{"formula": "amorphous HfO2 with 6.7 OH/nm²", "case": "reaction acetone → acetone* (bound by its C and its O), 1.19 nm² cell, gas at 10 Pa", "xc": "transition-state theory on r²SCAN+rVV10", "remark": "this method missed its lab check on sticking probabilities; one patch of a glass that a learned potential made; the product can fall back, so it assumes a further step that takes 1 s; with estimated vibrations", "base-10 logarithm of the per-site net rate in s⁻¹ at 150 °C, assuming no competing reactions": -8.7, "base-10 logarithm of the per-site net rate in s⁻¹ at 250 °C, assuming no competing reactions": -10.0, "base-10 logarithm of the per-site net rate in s⁻¹ at 350 °C, assuming no competing reactions": -10.8, "base-10 logarithm of the per-site net rate in s⁻¹ at 450 °C, assuming no competing reactions": -11.5}
{"formula": "clean W(110)", "case": "reaction [C4H9S]* + LaCp3 → C5H5* + [C4H9S]La(C5H5)2 (LaCp3 = tris(cyclopentadienyl)lanthanum) at a full inhibitor layer of butanethiol (bound by BuSH → C4H9S* + ½ H2; 6.1 per nm²), 1.48 nm² cell", "xc": "r²SCAN+rVV10", "remark": "not checked against measurements; an inhibitor lifts off the surface, over an unknown barrier; from a constrained structure, not a true saddle", "transition-state energy relative to the separated reactants [eV]": 7.05, "ETS − EIS, with the adsorbed state as initial state (IS) [eV]": 7.67}
{"formula": "bare TiN(100) surface", "case": "reaction RuO4 → RuO3* + O* at a full inhibitor layer of benzaldehyde (bound by benzaldehyde → benzaldehyde*; 2.2 per nm²), less one molecule per cell,, 1.78 nm² cell", "xc": "rev-vdW-DF2//r²SCAN+rVV10", "remark": "not checked against measurements; its electronic state is in doubt; other bonds change too", "ΔEr for forming the adsorbed products from the non-interacting reactants [eV]": -7.20}
{"formula": "Ge(100)-2×1:H, with a single H on every dimer atom", "case": "reaction Ge-H* + MoF6 → Ge-F* + MoHF5, 1.28 nm² cell", "xc": "r²SCAN+rVV10", "remark": "this method missed its lab check on barriers; a higher saddle may lie on the way; the path was followed in a higher electronic state", "transition-state energy relative to the separated reactants [eV]": 0.31}
{"formula": "clean Cu(111)", "case": "reaction CCTBA → Co2(CO)5(C6H10)* + CO* (CCTBA = dicobalt hexacarbonyl tert-butylacetylene) at a full inhibitor layer of aniline (bound by aniline → C6H6N* + ½ H2; 5.4 per nm²), less one molecule per cell,, 1.48 nm² cell, gas at 10 Pa", "xc": "transition-state theory on rev-vdW-DF2//r²SCAN+rVV10", "remark": "not checked against measurements; a higher saddle may lie on the way; a product has no bond to the surface, and might desorb; a surface atom is drawn up, over an unknown barrier; an unconfirmed saddle; the product can fall back, so it assumes a further step that takes 1 s; with estimated vibrations", "base-10 logarithm of the per-site net rate in s⁻¹ at 150 °C, assuming no competing reactions": -27.5, "base-10 logarithm of the per-site net rate in s⁻¹ at 250 °C, assuming no competing reactions": -24.7, "base-10 logarithm of the per-site net rate in s⁻¹ at 350 °C, assuming no competing reactions": -22.9}
{"formula": "hydroxylated hexagonal La2O3(0001), with 10.0 OH per nm²", "case": "reaction [C4H9S]* + Ru(EtCp)2 → EtCp* + [C4H9S]Ru(EtCp) (Ru(EtCp)2 = bis(ethylcyclopentadienyl)ruthenium) at a full inhibitor layer of butanethiol (bound by BuSH + OH* → C4H9S* + H2O; 5.8 per nm²), 1.20 nm² cell, gas at 10 Pa", "xc": "transition-state theory on optB88-vdW//r²SCAN+rVV10", "remark": "not checked against measurements; crowded by its periodic images; from a constrained structure, not a true saddle; the slab has a lower form; the surface has many forms, and lower ones may exist; with estimated vibrations", "activation energy for reaction out of the adsorbed state from the Arrhenius equation at 250 °C [eV]": 10.66, "log10 of the rate constant from the adsorbed state in s⁻¹ at 250 °C": -89.9}
{"formula": "β-Si3N4(0001) with 6.0 OH and 6.0 NH per nm², carrying the product of O-H* + Ru(PhEt)(Et-chd) → O-Ru(PhEt)(Et-chd·H)*", "case": "reaction Ru(PhEt)(Et-chd·H)* + H2 → RuH(PhEt)* + Et-chd·H2, 1.50 nm² cell", "xc": "r²SCAN+rVV10", "remark": "not checked against measurements; a lower path may exist; the slab has a lower form", "ETS − EIS, with the adsorbed state as initial state (IS) [eV]": 0.74, "transition-state energy relative to the separated reactants [eV]": 0.66}
{"formula": "wurtzite CoO(0001) with 5.7 bridging OH per nm² (a model of cobalt's native oxide)", "case": "reaction C4H12NSi* + H2 → C4H13NSi + H* at a full inhibitor layer of bis(dimethylamino)dimethylsilane (bound by SiMe2(NMe2)2 + H* → SiC4H12N* + C2H7N; 2.8 per nm²), 1.40 nm² cell", "xc": "optB88-vdW//r²SCAN+rVV10", "remark": "r2SCAN+rVV10 missed its lab check on layers' densities and losses; this method nearly closes the oxide's gap", "ΔEr for forming the adsorbed products from the non-interacting reactants [eV]": 1.00, "overall energy change of reaction from isolated reactants to isolated products [eV]": 1.96, "desorption energy E_des of the gas-phase product [eV]": 0.96}
{"formula": "clean Co(0001)", "case": "reaction Mo(cht)(CO)3 → C10H7MoO3* + H* (by C-H scission; Mo(cht)(CO)3 = tricarbonyl(cycloheptatriene)molybdenum), 0.84 nm² cell, gas at 10 Pa", "xc": "transition-state theory on rev-vdW-DF2//r²SCAN+rVV10", "remark": "this method missed its lab check on sticking probabilities; a higher saddle may lie on the way; a lower path may exist; crowded by its periodic images; other bonds change too; with estimated vibrations", "activation energy for reaction out of the adsorbed state from the Arrhenius equation at 250 °C [eV]": 0.92, "log10 of the rate constant from the adsorbed state in s⁻¹ at 250 °C": 4.2, "log10(k_rev/s⁻¹) at 250 °C": 5.2, "log10 of the reactive sticking probability at 250 °C": 0.0}
{"formula": "amorphous SiO2 with 4.1 OH/nm²", "case": "reaction O-[C5H10F3Si]* + MoO2Cl2 → O-MoOCl2(O[C5H10F3Si])* at a full inhibitor layer of (dimethylamino)dimethyl(3,3,3-trifluoropropyl)silane (bound by SiMe2(C2H4CF3)(NMe2) + H* → SiC5H10F3* + C2H7N; 2.1 per nm²), less one molecule per cell,, 1.45 nm² cell, gas at 10 Pa", "xc": "transition-state theory on r²SCAN+rVV10", "remark": "not checked against measurements; one patch of a glass that a learned potential made; the slab has a lower form; with estimated vibrations", "log10 of the prefactor of the reaction from the adsorbed state in s⁻¹ at 400 °C": 13.2, "log10 of the rate constant from the adsorbed state in s⁻¹ at 400 °C": 0.4}
{"formula": "amorphous Al2O3 with 7.2 × 10¹⁴ F atoms/cm²", "case": "reaction Hf(NEtMe)4 → Hf(NEtMe)3* + NEtMe* (Hf(NEtMe)4 = tetrakis(ethylmethylamido)hafnium), 2.22 nm² cell", "xc": "rev-vdW-DF2//r²SCAN+rVV10", "remark": "not checked against measurements; one patch of a glass that a learned potential made; the slab has a lower form", "reaction energy before product desorption, relative to the separated reactants, with the surface annealed [eV]": -3.52}
{"formula": "bare W2N(001) with the tetragonal β-Mo2N structure", "case": "Mo(CO)6 adsorbed, 1.46 nm² cell", "xc": "optB88-vdW//r²SCAN+rVV10", "remark": "not checked against measurements; a lower, reacted state exists; its electronic state is in doubt; the slab has a lower form", "E_ads of the molecule (negative = bound) [eV]": -3.60}
{"formula": "amorphous TiO2 with 4.1 OH per nm²", "case": "reaction O-H* + Mo(C6H6)2 → O-Mo(C6H6)(C6H6·H)*, 1.46 nm² cell, gas at 10 Pa", "xc": "transition-state theory on HSE06-D3(BJ)//r²SCAN+rVV10", "remark": "r2SCAN+rVV10 missed its lab check on sticking probabilities; a lower path may exist; a structure isn't fully relaxed; an electron probably moves on adsorption; one patch of a glass that a learned potential made; the adsorbed molecule is an ion; the path was followed in a higher electronic state; the product can fall back, so it assumes a further step that takes 1 s; with estimated vibrations", "base-10 logarithm of the per-site net rate in s⁻¹ at 150 °C, assuming no competing reactions": -4.4, "base-10 logarithm of the per-site net rate in s⁻¹ at 250 °C, assuming no competing reactions": -3.2, "base-10 logarithm of the per-site net rate in s⁻¹ at 350 °C, assuming no competing reactions": -4.6, "base-10 logarithm of the per-site net rate in s⁻¹ at 450 °C, assuming no competing reactions": -5.7}
{"formula": "native copper oxide modeled as Cu2O(100) with 5.6 bridging OH nm⁻²", "case": "reaction Ru(cymene)(chd) → C16H21Ru* + H* (by C-H scission, and then H2O leaves to the gas, taking the surface's OH with it; Ru(cymene)(chd) = (1,3-cyclohexadiene)(p-cymene)ruthenium), 1.43 nm² cell", "xc": "HSE06-D3(BJ)//r²SCAN+rVV10", "remark": "r2SCAN+rVV10 missed its lab check on barriers; a lower path may exist; crowded by its periodic images", "ETS − EIS, with the adsorbed state as initial state (IS) [eV]": 1.73}
{"formula": "hydrogen-passivated Si0.5Ge0.5(100)-(2×1) surface with a single H on every dimer atom", "case": "reaction Si-H* + HfCp(NMe2)3 → Si-NMe2* + HfH(C5H5)(NMe2)2 (HfCp(NMe2)3 = (cyclopentadienyl)tris(dimethylamido)hafnium), 1.22 nm² cell, gas at 10 Pa", "xc": "transition-state theory on optB88-vdW//r²SCAN+rVV10", "remark": "r2SCAN+rVV10 missed its lab check on sticking probabilities; one random arrangement of the alloy; with estimated vibrations", "log10 of the rate constant from the adsorbed state in s⁻¹ at 250 °C": 3.5}
{"formula": "clean C54-TiSi2(001) surface", "case": "H2O adsorbed on a full inhibitor layer of aniline (bound by aniline → C6H6N* + H*; 4.5 per nm²), 1.57 nm² cell", "xc": "transition-state theory on optB88-vdW//r²SCAN+rVV10", "remark": "r2SCAN+rVV10 missed its lab check on layers' densities and losses; the slab has a lower form", "molecular desorption activation energy from the local Arrhenius slope at 250 °C [eV]": 0.70, "log10 k_des (k_des in s⁻¹) for desorption of the intact molecule at 150 °C": 7.9, "log10 k_des (k_des in s⁻¹) for desorption of the intact molecule at 250 °C": 9.6, "log10 k_des (k_des in s⁻¹) for desorption of the intact molecule at 350 °C": 10.6, "log10 k_des (k_des in s⁻¹) for desorption of the intact molecule at 450 °C": 11.4}
{"formula": "clean Ru(0001)", "case": "reaction TiBr4 → TiBr4* (between the inhibitors) at a full inhibitor layer of butanethiol (bound by BuSH → C4H9S* + ½ H2; 5.7 per nm²), less one molecule per cell,, 1.57 nm² cell, gas at 10 Pa", "xc": "transition-state theory on r²SCAN+rVV10", "remark": "not checked against measurements; from a constrained structure, not a true saddle; the adsorbed precursor is ionized, so this holds only at about one per cell; the inhibitors move aside, over an unknown barrier; the top may be a constrained point on the way into the layer; with estimated vibrations", "log10 of the prefactor of the reaction from the adsorbed state in s⁻¹ at 400 °C": 12.2, "log10 of the rate constant from the adsorbed state in s⁻¹ at 400 °C": 3.0}
{"formula": "(0001) facet of wurtzite-type ZnO bearing 5.6 bridging hydroxyl (OH) groups per square nanometer", "case": "reaction O-H* + Ru(EtCp)2 → O-Ru(EtCp)* + EtCpH (Ru(EtCp)2 = bis(ethylcyclopentadienyl)ruthenium) at a full inhibitor layer of (dimethylamino)trimethylsilane (bound by SiMe3(NMe2) + H* → SiC3H9* + C2H7N; 2.8 per nm²), 1.44 nm² cell, gas at 10 Pa", "xc": "transition-state theory on rev-vdW-DF2//r²SCAN+rVV10", "remark": "not checked against measurements; from a constrained structure, not a true saddle; the polar slab has an unscreened field; with estimated vibrations", "activation energy for reaction out of the adsorbed state from the Arrhenius equation at 250 °C [eV]": 4.90, "log10 of the rate constant from the adsorbed state in s⁻¹ at 250 °C": -34.3, "log10 of the reactive sticking probability at 250 °C": -49.2}
{"formula": "hydroxylated rutile SnO2 (110) slab with 4.7 terminal OH/nm² and 4.7 bridging OH/nm²", "case": "reaction O-[C3H9Si]* + MoO2Cl2 → O-MoO2Cl* + [C3H9Si]Cl at a full inhibitor layer of (dimethylamino)trimethylsilane (bound by SiMe3(NMe2) + H* → SiC3H9* + C2H7N; 2.3 per nm²), 1.29 nm² cell", "xc": "r²SCAN+rVV10", "remark": "not checked against measurements; sensitive to the slab's thickness", "ΔEr for forming the adsorbed products from the non-interacting reactants [eV]": -0.45, "overall energy change of reaction from isolated reactants to isolated products [eV]": -0.07}
{"formula": "bare NiAl(110)", "case": "MoCl5 adsorbed on a full inhibitor layer of butanethiol (bound by BuSH → C4H9S* + ½ H2; 6.5 per nm²), 0.92 nm² cell, gas at 10 Pa", "xc": "transition-state theory on rev-vdW-DF2//r²SCAN+rVV10", "remark": "not checked against measurements; the adsorbed precursor is ionized, so this holds only at about one per cell; with estimated vibrations", "log10 of the equilibrium site occupancy (fraction of sites) by the intact molecule at 400 °C, neglecting reactions": -6.1}
{"formula": "Si(110) at 1 ML H coverage (one H on every top-layer Si)", "case": "reaction Si-H* + MoO2Cl2 → Si-MoO2Cl* + HCl, 1.25 nm² cell, gas at 10 Pa", "xc": "transition-state theory on HSE06-D3(BJ)//r²SCAN+rVV10", "remark": "r2SCAN+rVV10 missed its lab check on sticking probabilities; a higher saddle may lie on the way; a spin crossing wasn't calculated; an unconfirmed saddle; from a constrained structure, not a true saddle; the product isn't quite the equation's", "base-10 logarithm of the per-site net rate in s⁻¹ at 150 °C, assuming no competing reactions": -13.4, "base-10 logarithm of the per-site net rate in s⁻¹ at 250 °C, assuming no competing reactions": -10.8, "base-10 logarithm of the per-site net rate in s⁻¹ at 350 °C, assuming no competing reactions": -9.1, "base-10 logarithm of the per-site net rate in s⁻¹ at 450 °C, assuming no competing reactions": -7.7}
{"formula": "θ-TaN(0001), with a full layer of NH in the places of the next N versus amorphous Si3N4 with 4.3 NH2 and 4.3 NH per nm²", "case": "initial uptake of MoF6 with no inhibitor, precursor at 10 Pa", "xc": "transition-state theory on optB88-vdW//r²SCAN+rVV10 (no better than guessing on published processes)", "remark": "r2SCAN+rVV10 missed its lab check on sticking probabilities; first steps on ideal surfaces, not a film's selectivity; one patch of a glass that a learned potential made; the slab has a lower form; this approach missed its lab check on selectivity; uptake on NH-covered TaN may be too high", "common logarithm of the uptake-rate ratio NH-covered TaN/Si3N4 at 400 °C": -3.8}
{"formula": "disordered RuO2 layer on Ru(0001), with 3.8 OH per nm² (a model of ruthenium's native oxide), carrying the product of O-H* + MoOF4 → O-MoOF3* + HF", "case": "reaction MoOF3* + H2 → MoHF3(OH)*, 1.57 nm² cell, gas at 10 Pa", "xc": "transition-state theory on r²SCAN+rVV10", "remark": "not checked against measurements; one patch of a glass that a learned potential made; with estimated vibrations", "log10 of the prefactor of the reaction from the adsorbed state in s⁻¹ at 250 °C": 10.0, "log10 of the rate constant from the adsorbed state in s⁻¹ at 250 °C": -8.2}